DFT results

Task: estimate the DFT-PBEsol result for rock-salt sodium fluoride.
Answer: lattice parameter a 4.646 Å, calculated density 2.782 g/cm³, average nearest-neighbor distance 2.323 Å, distance from fluorine to the closest atom in its first coordination shell 2.323 Å and distance from fluorine to the furthest atom in its first coordination sphere 2.323 Å
Experimentally, it has a = 4.62 Å (298 K, x-ray diffraction) and a density of 2.8021 g/cm³ (villiaumite, X-ray).

Task: estimate the DFT-PBEsol result for 2H-LiNbS2 (pressure: 3 GPa).
Answer: reciprocal of the direction-averaged inverse hole effective mass 0.562 m0